1. In4Sn3Ta3S20 (Pm): r²SCAN density 4.59 g/cm³, decomposition energy ΔEd (compound minus competing phases) 96 meV atom⁻¹, E_coh 4.09 eV per atom, total density of states (TDOS) at EF 0.37 per eV per atom
2. La₄Sb₃F₃ (R-3m): r2SCAN+rVV10 density 6.42 g/cm³, E_coh 5.44 eV per atom
3. Pb2InTe2Br (P21/m): r2SCAN+rVV10 density 7.23 g/cm³, decomposition energy ΔEd (compound minus competing phases) 17 meV atom⁻¹, E_coh 3.12 eV per atom
4. Ni2Ir3Zn3 (Cmmm): r²SCAN density 14.21 g/cm³, decomposition energy ΔEd (compound minus competing phases) 118 meV atom⁻¹, E_coh 4.46 eV per atom, total density of states (TDOS) at EF 0.97 per eV per atom
5. Lu4Hf3O12 (P-1): r²SCAN density 9.94 g/cm³, decomposition energy ΔEd (compound minus competing phases) -15 meV atom⁻¹, E_coh 7.56 eV per atom
6. Pd₃Rb₂Se₄ (Fmmm): r²SCAN density 5.42 g/cm³, decomposition energy ΔEd (compound minus competing phases) -66 meV atom⁻¹, E_coh 3.49 eV per atom
7. ZrScN₂ (I4₁/amd): r²SCAN density 5.83 g/cm³, decomposition energy ΔEd (compound minus competing phases) -5 meV atom⁻¹, E_coh 6.93 eV per atom, total density of states (TDOS) at EF 0.24 per eV per atom
8. Pt3Ag (Cmmm): r²SCAN density 18.44 g/cm³, decomposition energy ΔEd (compound minus competing phases) 6 meV atom⁻¹, E_coh 5.01 eV per atom, total density of states (TDOS) at EF 0.80 per eV per atom
9. Zr₃Sc₈Na₃S₁₆ (R3m): r²SCAN density 3.40 g/cm³, decomposition energy ΔEd (compound minus competing phases) 49 meV atom⁻¹, E_coh 5.34 eV per atom, total density of states (TDOS) at EF 0.21 per eV per atom
10. Be₄CuPt (F-43m): r²SCAN density 8.68 g/cm³, decomposition energy ΔEd (compound minus competing phases) 14 meV atom⁻¹, E_coh 4.55 eV per atom, total density of states (TDOS) at EF 0.22 per eV per atom
11. Li5Ba6Cu5MgGe4Si2S24 (P2): r²SCAN density 3.60 g/cm³, decomposition energy ΔEd (compound minus competing phases) 41 meV atom⁻¹, E_coh 4.18 eV per atom
12. SrHgSn2P2 (P-3m1): r2SCAN+rVV10 density 6.18 g/cm³, decomposition energy ΔEd (compound minus competing phases) 44 meV atom⁻¹, E_coh 3.26 eV per atom, total density of states (TDOS) at EF 0.23 per eV per atom
13. Ta₂ZnBa₃O₉ (P-3m1): r²SCAN density 7.92 g/cm³, decomposition energy ΔEd (compound minus competing phases) -45 meV atom⁻¹, E_coh 6.38 eV per atom [measured: density = 7.944 g/cm³ (hexagonal perovskite, ceramic, X-ray density)]
14. OsNb₃O (Im-3): r²SCAN density 10.89 g/cm³, decomposition energy ΔEd (compound minus competing phases) 270 meV atom⁻¹, E_coh 6.81 eV per atom, total density of states (TDOS) at EF 0.65 per eV per atom
15. GeMoSi₂Te₃O₂F₁₆ (C2): r2SCAN+D4 density 4.23 g/cm³, decomposition energy ΔEd (compound minus competing phases) 45 meV atom⁻¹
16. Sn₁₅TcGe₃₂Si₁₆ (P-4): r²SCAN density 4.94 g/cm³, decomposition energy ΔEd (compound minus competing phases) 98 meV atom⁻¹, E_coh 3.90 eV per atom, total density of states (TDOS) at EF 0.00 per eV per atom
17. V4HgC2 (P-3m1): r²SCAN density 8.34 g/cm³, decomposition energy ΔEd (compound minus competing phases) 70 meV atom⁻¹, E_coh 5.33 eV per atom, total density of states (TDOS) at EF 0.59 per eV per atom
18. CuIr₆Sc (Fm-3m): r²SCAN density 18.18 g/cm³, E_coh 6.52 eV per atom, total density of states (TDOS) at EF 1.077 per eV per atom
19. Bi₉Pb₈Te₉ (C2/m): rev-vdW-DF2 density 8.61 g/cm³, decomposition energy ΔEd (compound minus competing phases) 35 meV atom⁻¹, total density of states (TDOS) at EF 0.17 per eV per atom
20. Cu₃Ni₂Zr (Imm2): r²SCAN density 8.65 g/cm³, decomposition energy ΔEd (compound minus competing phases) 10 meV atom⁻¹, E_coh 4.68 eV per atom, total density of states (TDOS) at EF 0.69 per eV per atom
21. RhNdO₃ (Pnma): r2SCAN+rVV10 density 8.21 g/cm³, decomposition energy ΔEd (compound minus competing phases) 36 meV atom⁻¹
22. GaBe₂Si₂N₅ (P2₁): r²SCAN density 3.99 g/cm³, decomposition energy ΔEd (compound minus competing phases) 38 meV atom⁻¹, E_coh 5.58 eV per atom
23. Sn₈In₃Ir₉K₃ (R32): r²SCAN density 9.39 g/cm³, decomposition energy ΔEd (compound minus competing phases) 57 meV atom⁻¹, E_coh 4.56 eV per atom, total density of states (TDOS) at EF 0.66 per eV per atom
24. Ba3Ge5Si (P31m): r2SCAN+rVV10 density 5.46 g/cm³, decomposition energy ΔEd (compound minus competing phases) 19 meV atom⁻¹, E_coh 4.13 eV per atom, total density of states (TDOS) at EF 0.13 per eV per atom
25. Cu₃Pr₃Sb₄ (I-43d): r²SCAN density 7.75 g/cm³, decomposition energy ΔEd (compound minus competing phases) 2 meV atom⁻¹
26. Li2Mg3Ni (P-3m1): r²SCAN density 2.39 g/cm³, decomposition energy ΔEd (compound minus competing phases) 47 meV atom⁻¹, E_coh 2.19 eV per atom, total density of states (TDOS) at EF 0.48 per eV per atom
27. In₈Mg (I4/mmm): DFT-LDA density 7.28 g/cm³, decomposition energy ΔEd (compound minus competing phases) 7 meV atom⁻¹, total density of states (TDOS) at EF 0.34 per eV per atom
28. Ga₁₀Zn₆Ge₉N₂₆ (P3): r²SCAN density 5.97 g/cm³, decomposition energy ΔEd (compound minus competing phases) 33 meV atom⁻¹, E_coh 4.26 eV per atom
29. 2H-WTe2 (P63/mmc): r2SCAN+rVV10 density 9.42 g/cm³, E_coh 4.52 eV per atom [measured: WTe2 (Pmn21): density = 9.4 g/cm³]
30. K2Li4SrGe8Si16P24 (P4/m): r²SCAN density 2.70 g/cm³, decomposition energy ΔEd (compound minus competing phases) 47 meV atom⁻¹, E_coh 3.88 eV per atom
31. Cr₉Te₁₆ (P-3m1): r2SCAN+rVV10 density 6.51 g/cm³, decomposition energy ΔEd (compound minus competing phases) 8 meV atom⁻¹, E_coh 3.36 eV per atom, total density of states (TDOS) at EF 0.33 per eV per atom
32. ZnMgO₂ (Pmmn): r²SCAN density 5.29 g/cm³, decomposition energy ΔEd (compound minus competing phases) 48 meV atom⁻¹